PBE0-D3(BJ) predicts that gaseous Ag(MeCp) has a dipole moment of 3.38 D, a HOMO energy of -5.56 eV, a calculated HOMO-LUMO gap of 3.08 eV, a zero-point energy of 287.7 kJ/mol, a standard entropy at 298 K of 372 J/(mol K) and a harmonic wavenumber of the strongest infrared band of 796 cm-1.
scalar-relativistic r2SCAN gives an isolated neutral As–Te atom pair (lowest electronic state found, positive if the Te end is positive) a dipole moment (0.3 Å apart) of -3.01 D, a dipole moment (0.35 Å apart) of -0.91 D, a dipole moment (0.45 Å apart) of -0.81 D, a dipole moment (0.5 Å apart) of -3.12 D, a dipole moment (0.6 Å apart) of -0.79 D and a dipole moment (0.7 Å apart) of -0.58 D.